Au2Cu2O3 in I41/amd / DFT (PBEsol) / computed band gap: 0.00 eV
Na2HgSnSSe3 in Cm / hybrid DFT (HSE06) / computed band gap: 1.35 eV
Gd4SnPTe2 in P2/m / hybrid DFT (HSE06) / computed band gap: 0.00 eV
BaAg2C2O6 in P-3 / rev-vdW-DF2 / computed band gap: 2.27 eV